DFT results

RbPbTlBr₆ (P312) (+1.5% biaxial strain in the (11-20) plane, other dimensions held) was studied in GGA-PBEsol, where its mean high-frequency relative permittivity equals 3.625 and its mean long-wavelength refractive index equals 1.904.

NaGaSe₂ (P3̄m1) was studied in GGA-PBEsol (remark: doubtful), where its mean high-frequency relative permittivity equals 8.597, its c-axis phonon thermal conductivity κph at T = 300 K equals 1.396 W/m-K and its mean long-wavelength refractive index equals 2.932.